Calculations on cleavage of SiH2I2* into SiHI2* + H* on a TaSi2(10-12) slab terminated by Si and pre-covered by 7.9 CH3O per nm² (simulation cell of 1.53 nm² in the surface plane) with rev-vdW-DF2 (remark: this method missed its lab check on clean surfaces' barriers; the layer has a lower arrangement that the search missed; the surface itself rearranges; counts from the reactant's rearranged layer; the top may be too high, as its layer is in a higher form than the reactant's; the search may have missed a lower arrangement of the layer; may include a further rebuilding of the surface) yield an ETS relative to the gas-phase reactant of 1.09 eV.
With RPBE//rev-vdW-DF2, we obtain for the dissociation of adsorbed MoBr4 into adsorbed MoBr3 and Br on the I-covered, Si-terminated Mo3Si(110) surface (5.9 I nm⁻²) (simulation cell of 1.35 nm² in the surface plane) (remark: any barrier to entering the layer is left out) an ETS relative to the gas-phase reactant of 1.56 eV.
Calculations on CH3OH(ads) → CH3O(ads) + H(ads) on Me-amd-precovered (2.5 nm⁻²) Rh(111) (1.57 nm² cell, Me-amd: N,N'-dimethylacetamidinate) with RPBE//rev-vdW-DF2 (remark: any barrier to entering the layer is left out) yield an ETS relative to the gas-phase reactant of 1.15 eV.
Calculations on the reaction (CH3)2NNH2* → N(CH3)2* + NH2* on Mo(110) precovered with 10.7 CO per nm² (1.12 nm² cell) with optB88-vdW//rev-vdW-DF2 (remark: the same calculation in rev-vdW-DF2 missed its lab check on clean surfaces' barriers; any barrier to entering the layer is left out) yield an ETS relative to the gas-phase reactant of -0.02 eV.